Computed values

According to HSE06+SOC, B_Si at the a-Ti0.62(Si,Ge)0.38/Si0.5Ge0.5 contact (sample 1, plane 4, site 2, neighbours: 2 Ge, 2 Si) has a segregation energy ΔE_seg vs. bulk of -0.35 eV and a change in n-type Schottky barrier height of 0.750 eV.

At the HSE06+SOC level, sample 4 of the Si/amorphous Ti0.50Si0.50 junction with Si replaced by P at site 1 of the film (neighbour shell of 1 Ti and 3 Si) shows a segregation energy ΔE_seg vs. bulk of -0.97 eV and a change in n-type Schottky barrier height of -0.07 eV.